First-principles data

C20H16Br2 (P-1) (at 1.5 GPa) was studied in rVV10, where its m_h* (harmonic average over directions) equals 2.834 m0.
Within DFT (r2SCAN), LaBi2O4Cl (P4/mmm) (+1% biaxial strain in the (001) plane) is found to have a m_h* (harmonic average over directions) of 1.107 m0, a median photon energy hν for optical transitions of 6.614 eV, a ΔE vs. the undeformed cell of 2.148 meV atom⁻¹ and a mean in-plane stress (negative in compression) of 2.121 GPa.
MgCdZn4Se6 (P3m1) (-2.25% uniaxial strain along [1-100], other dimensions held) was studied in DFT (PBEsol), where its m_h* (harmonic average over directions) equals 0.355 m0, its ΔE vs. the undeformed cell equals 3.931 meV atom⁻¹ and its uniaxial tensile stress (negative in compression) equals -2.183 GPa.
C18H18Cl2N2O2 (P-1) was studied in rVV10 (remark: doubtful), where its m_h* (harmonic average over directions) equals 3.470 m0.
BaBiSbB2O7 (R3) was studied in SCAN, where its m_h* (harmonic average over directions) equals 1.217 m0.
Within DFT (r2SCAN), Cu2HgGeS3Se (Cm) (remark: doubtful: the gap is so narrow that the bands may be inverted) is found to have a m_h* (harmonic average over directions) of 0.371 m0.
WMo2Se6 (P-6m2) was studied in r²SCAN+D3(BJ), where its m_h* (harmonic average over directions) equals 1.056 m0.
Within DFT (r2SCAN), ScTiNO2 (Imma) (remark: doubtful: the gap is so narrow that the bands may be inverted) is found to have a m_h* (harmonic average over directions) of 0.218 m0.
NaAg2AlF6 (Fm-3m) (at 4.5 GPa) was studied in DFT (r2SCAN) (remark: doubtful), where its m_h* (harmonic average over directions) equals 2.938 m0.
ordered ScAl0.5In0.5S3 (Cm) was studied in MS1, where its m_h* (harmonic average over directions) equals 0.727 m0.
Within hybrid DFT (HSE06), double perovskite LiLa2TaO6 (at 12 GPa) (remark: doubtful) is found to have a m_h* (harmonic average over directions) of 1.330 m0.
rhodochrosite (MnCO3) (R-3c) (+2% uniaxial strain along [0001]) was studied in DFT (LDA) (remark: doubtful), where its m_h* (harmonic average over directions) equals 3.040 m0.
ordered GaAlTe2.5Se0.5 (P1) was studied in AM05, where its m_h* (harmonic average over directions) equals 0.352 m0.
Li3AcAs2 (P-3m1) was studied in MS0, where its m_h* (harmonic average over directions) equals 0.369 m0.
BaSbH (P1) was studied in DFT (PBEsol) (remark: doubtful), where its m_h* (harmonic average over directions) equals 0.540 m0.
C22F14 (P21/c) (-3% biaxial strain in the (010) plane, other dimensions held) was studied in rVV10, where its m_h* (harmonic average over directions) equals 1.790 m0, its ΔE vs. the undeformed cell equals 3.798 meV atom⁻¹ and its mean in-plane stress (negative in compression) equals -2.199 GPa.